First-principles data

orthorhombic Ba<sub>2</sub>BiBrCl<sub>6</sub> (Immm) was studied in r2SCAN+rVV10 (remark: without LO-TO splitting), where its highest zone-center phonon equals 248 cm-1.